Computed values

a free-standing (-111) film of 6 cation layers cut from monoclinic (P21/c) ZrO2, 2×1 cell, bare, doped with 1 Si for Zr per 89 Å² cell, dopants in the middle layers
functional: r²SCAN on r²SCAN+rVV10 geometries
remark: not checked against measurements
Si solution energy E_sol (α-cristobalite as source, monoclinic ZrO2 as by-product): 2.222 eV per Si
absolute change on doping in the vacuum-level difference between the two faces: 0.19 eV

isolated slab with 6 metal-atom layers built from bulk ferroelectric Pca21 HfO2 in the (111) orientation, polar axis along c, 1×2 supercell (90 Å²) with 2 OH⁻ adsorbed on the positive surface and 2 H⁺ on the negative, 1 Si substituting for Hf in the negative surface's outermost cation layer
functional: LDA on r²SCAN+rVV10 geometries
remark: not checked against measurements
Si solution energy E_sol (α-cristobalite as source, monoclinic HfO2 as by-product): 0.785 eV per Si